First-principles data

hcp Zn (P63/mmc), (0001) surface, 16.2 Å film by PBE -> near-Fermi-level density of states (DOS, window half-width ≈ 0.2 eV) 0.203 states/eV per atom